crystal, case, theory, remark, result
amorphous Ga-Zn oxide (Ga:Zn = 1:5), "Ga atom (bonded to 4 O; 3.23 Å from the defect) at interstitial H (charge +1; as a hydroxyl; nearest metals Zn at 2.4 Å, Ga at 2.5 Å, Zn at 2.6 Å, Zn at 2.6 Å and Zn at 2.8 Å)", r2SCAN, "not checked against measurements; a learned potential made the glass; includes a lasting rearrangement of the glass; without the cell's charged background, about 0.2 eV higher per unit of positive charge; with the core hole its sign may differ", initial-state Ga 1s binding-energy shift (relative to its element's mean in the defect-free film) -0.31 eV; initial-state Ga 1s binding-energy shift (relative to the same atom without the defect) 0.25 eV
"Si(100)-(2×1), with one H on each dimer atom", "band of the Si-N stretch of N bonded to two C and Si (mixed with the N-C stretch of CH3 bonded to N; N-C stretch of CH2 bonded to C and N; one mode per cell) at the reacting site after the step Si-H* + Hf(NEtMe)4 → Si-NEtMe* + HfH(NEtMe)3, 1.2 nm² cell", PBEsol, not checked against measurements; the product may have lower forms, "infrared intensity (per cell, field normal to the surface) 6.8 km/mol"
HfAl2O5 glass, "one Ar atom, at rest in the lowest-energy site of one cell, centered 0.74 Å from the nearest atom of the pristine glass, shortest contact Ar–O 2.59 Å", r²SCAN+rVV10, a learned potential made the glass; bonds of the glass change; counted from a lower form of the glass, harmonic wavenumber of the guest with the glass held still (highest mode) 240 cm-1; harmonic wavenumber of the guest with the glass held still (2nd highest mode) 180 cm-1; harmonic wavenumber of the guest with the glass held still (3rd highest mode) 170 cm-1
gas-phase dissociative ionization e⁻ + SiMe3(hfac) → SiMe3⁺ + hfac + 2 e⁻, hfac: hexafluoroacetylacetonato, ωB97M-V//ωB97X-D3(BJ), not checked against measurements, thermochemical threshold energy at 0 K 10.76 eV
a free-standing (001) film of 6 cation layers cut from antipolar orthorhombic (Pbca) HfO2, "indexed on a 10.0 × 5.2 × 5.0 Å cell, bare, doped with 2 Gd for Hf and 1 O vacancy per 52 Å² cell, dopants in the second cation layer", r²SCAN+rVV10, this method missed its lab check; includes a move of the O vacancy to the surface; includes a rearrangement of a face with the dopants in the middle, segregation energy from the film's middle (negative if favorable) -0.363 eV per Gd
initial complex of Mo(CH2CHCH2)4 with Zn(C2H5)2 on the gas-phase ligand-exchange pathway to Mo(CH2CHCH2)3(C2H5) + Zn(CH2CHCH2)(C2H5), singlet state, PW6B95-D3(BJ)//ωB97X-D3(BJ), not checked against measurements, enthalpy at 298 K relative to the separated reactants -23.3 kJ/mol
V at the Mo(110)/TiN(111) coincidence interface with Ti-terminated TiN, "area per solute 0.98 nm², supercell with 14:13 surface cells, rotation angle 0.8°, in-plane strains in TiN of 0.2% and -2.7%", PBEsol, "the same calculation in r2SCAN missed its lab check; an idealized interface, with no sites tried inside the TiN", Rice-Wang change in the work of separation per solute atom (negative if embrittling) (solute on the Mo fracture surface) -0.13 eV
"B2H6 adsorbed on fluorinated bixbyite Y2O3(111), with 3.1 bridging F per nm²", "coverage 0.52 per nm², reacted: 1 of its B on 1 O and 1 Y, 1 of its B on 1 Y, 2 of its H on 1 Y, rearranged, and in the adsorbate 1 B-H bond opened", HSE06-D3//r²SCAN+rVV10, not checked against measurements; other products may be lower, reactive adsorption energy from the gas (negative if exothermic) -2.04 eV
Sn adatom on Pd(100), -, transition-state theory on PBEsol, the same calculation in r2SCAN+rVV10 missed its lab check on barriers, rate per path of hopping in the easiest direction (25 °C) 0.0010 s⁻¹; rate per path of hopping in the easiest direction (100 °C) 1.3 s⁻¹; rate per path of hopping in the easiest direction (250 °C) 4600 s⁻¹; rate per path of hopping in the easiest direction (400 °C) 430000 s⁻¹
interstitial Ge atom in a-SiC:H with 42% H, averaged over the lowest-energy site in each cell, HSE06 on r²SCAN geometries, "not checked against measurements; the glass is a bond-switching model; a charge between them is left out, as it didn't stay on the guest", transition level above valence band (+2/0) 0.34 eV
the gas-phase ligand exchange GaH(C2H5)2 + BH3 → GaH2(C2H5) + BH2CH2CH3, -, ωB97X-D3(BJ), -, reaction entropy at 298 K and 1 bar 30.8 J/(mol K); zero-point contribution to the reaction enthalpy 0.7 kJ/mol
a-InZnO (In:Zn = 1:1), "In atom (bonded to 6 O at 2.14 to 2.29 Å), quenched sample no. 6, free of defects", HSE06 on r²SCAN geometries, "such values missed their lab check, which had only other elements; a learned potential made the glass", quadrupole coupling C_Q of ¹¹⁵In -82 MHz
reaction of Zr(OH)F3 with H2O to form Zr(OH)2F2 and HF in the gas phase, -, CCSD(T)//ωB97X-D3(BJ), the same calculation in ωB97M-V missed its lab check on transition metals' reaction enthalpies, reaction enthalpy at 298 K 42.5 kJ/mol
aqueous-phase reaction [Pt(C2H7NO)(H2O)2]²⁺ + C2H7NO → [Pt(C2H7NO)2]²⁺ + 2 H2O, "ligand, in any protonation state: ethanolamine", PBE0-D3(BJ)/SMD//B3LYP-D4 with no outer waters, the same calculation in ωB97M-V/SMD missed its lab check; the method's mean absolute error on like measurements is 10.0 log units, log10 of the binding constant at 25 °C 18.1
Ru(cyclo[CH2CHCHCHCHCH]) adsorbed on Ru(10-15) precovered with 11.8 O per nm², 1.35 nm² cell, rev-vdW-DF2, "the layer rearranges into a higher form than its reference, and a lower one may exist; the search may have missed a lower arrangement of the layer", shortest bond from adsorbate Ru to surface Ru 2.62 Å; longest Ru-C bond length within the adsorbate 2.34 Å; longest C-C bond length within the adsorbate 1.51 Å
amorphous 1:3:6 indium-gallium-zinc oxide, "O atom (bonded to 1 Ga and 3 Zn; 3.01 Å from the defect) at an O vacancy holding one H (charge +1; as H on metal; the missing O was bonded to 4 Zn; nearest metals Zn at 1.8 Å, Zn at 2.1 Å, Zn at 2.7 Å, Zn at 2.8 Å and Ga at 3.5 Å)", r2SCAN, "not checked against measurements; a learned potential made the glass; without the cell's charged background, about 0.2 eV higher per unit of positive charge; with the core hole its sign may differ", initial-state O 1s binding-energy shift (relative to its element's mean in the defect-free film) -0.28 eV; initial-state O 1s binding-energy shift (relative to the same atom without the defect) 0.16 eV